{"formula": "Zr3PbO8", "sg": "I-42m, tetragonal", "xc": "r2SCAN meta-GGA", "powder SHG coefficient [pm/V]": 1.15, "largest nonlinear optical coefficient d with fundamental and second harmonic polarised in the same direction [pm/V]": 1.58, "nonlinear optical Miller delta δM [pm/V]": 0.013}
{"formula": "VCoGe", "sg": "F-43m", "xc": "r2SCAN meta-GGA", "powder SHG coefficient [pm/V]": 120, "largest nonlinear optical coefficient d with fundamental and second harmonic polarised in the same direction [pm/V]": 164, "refr. index": 4.994, "nonlinear optical Miller delta δM [pm/V]": 0.009}
{"formula": "scheelite-type ReKO4", "xc": "r2SCAN meta-GGA", "powder SHG coefficient [pm/V]": 0.00, "largest nonlinear optical coefficient d with fundamental and second harmonic polarised in the same direction [pm/V]": 0.00}
{"formula": "Al2Sr2GeO7", "sg": "P21, monoclinic", "xc": "r2SCAN meta-GGA", "powder SHG coefficient [pm/V]": 0.29, "largest nonlinear optical coefficient d with fundamental and second harmonic polarised in the same direction [pm/V]": 0.39, "nonlinear optical Miller delta δM [pm/V]": 0.042}
{"formula": "SrS3", "sg": "Aea2, orthorhombic", "xc": "r2SCAN meta-GGA", "powder SHG coefficient [pm/V]": 18.6, "largest nonlinear optical coefficient d with fundamental and second harmonic polarised in the same direction [pm/V]": 32.4, "nonlinear optical Miller delta δM [pm/V]": 0.299}
{"formula": "InP3O9", "sg": "Cc", "xc": "r2SCAN meta-GGA", "powder SHG coefficient [pm/V]": 0.56, "largest nonlinear optical coefficient d with fundamental and second harmonic polarised in the same direction [pm/V]": 0.81, "nonlinear optical Miller delta δM [pm/V]": 0.149}
{"formula": "Dy3GaO6", "sg": "Cmc21", "xc": "r2SCAN meta-GGA", "powder SHG coefficient [pm/V]": 1.01, "largest nonlinear optical coefficient d with fundamental and second harmonic polarised in the same direction [pm/V]": 1.77, "nonlinear optical Miller delta δM [pm/V]": 0.042}
{"formula": "Mg4B6O13", "sg": "I-43m", "xc": "r2SCAN meta-GGA", "powder SHG coefficient [pm/V]": 0.87, "largest nonlinear optical coefficient d with fundamental and second harmonic polarised in the same direction [pm/V]": 1.19, "refr. index": 1.648, "nonlinear optical Miller delta δM [pm/V]": 0.173}
{"formula": "Ga3AlN4", "sg": "P-43m", "xc": "r2SCAN meta-GGA", "powder SHG coefficient [pm/V]": 2.92, "largest nonlinear optical coefficient d with fundamental and second harmonic polarised in the same direction [pm/V]": 3.98, "refr. index": 2.263, "nonlinear optical Miller delta δM [pm/V]": 0.042}
{"formula": "Ag2CdSiTe2Se2", "sg": "C2", "xc": "r2SCAN meta-GGA", "powder SHG coefficient [pm/V]": 72.4, "largest nonlinear optical coefficient d with fundamental and second harmonic polarised in the same direction [pm/V]": 128, "nonlinear optical Miller delta δM [pm/V]": 0.191}
{"formula": "ordered Mg0.25Hg0.25Zn0.5Se", "sg": "I-42m, tetragonal", "xc": "r2SCAN meta-GGA", "powder SHG coefficient [pm/V]": 27.3, "largest nonlinear optical coefficient d with fundamental and second harmonic polarised in the same direction [pm/V]": 37.3, "nonlinear optical Miller delta δM [pm/V]": 0.165}
{"formula": "ordered Mg0.25Cd0.75Te", "sg": "I-42m, tetragonal", "xc": "r2SCAN meta-GGA", "powder SHG coefficient [pm/V]": 36.4, "largest nonlinear optical coefficient d with fundamental and second harmonic polarised in the same direction [pm/V]": 49.8, "nonlinear optical Miller delta δM [pm/V]": 0.200}
{"formula": "Zr3O3N2", "sg": "Cm, monoclinic", "xc": "r2SCAN meta-GGA", "powder SHG coefficient [pm/V]": 6.06, "largest nonlinear optical coefficient d with fundamental and second harmonic polarised in the same direction [pm/V]": 9.31, "nonlinear optical Miller delta δM [pm/V]": 0.070}
{"formula": "IrVGe", "sg": "F-43m, cubic", "xc": "r2SCAN meta-GGA", "powder SHG coefficient [pm/V]": 96.8, "largest nonlinear optical coefficient d with fundamental and second harmonic polarised in the same direction [pm/V]": 132, "refr. index": 5.038, "nonlinear optical Miller delta δM [pm/V]": 0.007}
{"formula": "C3H4AgN3", "sg": "Pna21, orthorhombic", "xc": "r2SCAN meta-GGA", "powder SHG coefficient [pm/V]": 0.84, "largest nonlinear optical coefficient d with fundamental and second harmonic polarised in the same direction [pm/V]": 1.34, "nonlinear optical Miller delta δM [pm/V]": 0.082}
{"formula": "GaNaCl4", "sg": "P212121, orthorhombic", "xc": "r2SCAN meta-GGA", "powder SHG coefficient [pm/V]": 0.14, "largest nonlinear optical coefficient d with fundamental and second harmonic polarised in the same direction [pm/V]": 0.20, "nonlinear optical Miller delta δM [pm/V]": 0.030}